DFT results

Formula	Space group	Functional	Result
orthorhombic GaZn2LaGe	Imm2	r²SCAN	lanthanum 5d occupation number per atom 2.4; occupied La 5d band center relative to the Fermi level -2.76 eV; lanthanum 4f occupation number per atom 0.2; occupied La 4f band center relative to the Fermi level -1.68 eV; zinc 3d occupation number per atom 9.9; occupied Zn 3d band center relative to the Fermi level -7.87 eV
monoclinic C10H2I2O2S2	P2_1/c	r2SCAN+rVV10	heat of formation 0.03 eV atom⁻¹
orthorhombic InIr3B2	Pmma	r²SCAN	Fermi-level density of states 0.29 per eV per atom
tetragonal potassium aluminum hydride	I4_1/a	r²SCAN	in-plane (ab) electron effective mass 0.56 mₑ; c-axis electron effective mass 1.9 mₑ